Calculated properties

formula & space group & functional & bulk resistivity × MFP, directional mean [10⁻¹⁶ Ω m²] & ab-plane ρ × λ [10⁻¹⁶ Ω m²] & ρλ product along [001] [10⁻¹⁶ Ω m²] & Poisson's ratio νH in the Hill approximation & isotropic aggregate VP [km s⁻¹] & S-wave velocity of the polycrystalline material [km s⁻¹] \\
\hline
PtAgCu2 & I4/mmm & DFT-PBEsol & 10.64 & 12.13 & 8.541 & 0.365 & 4.383 & 2.018 \\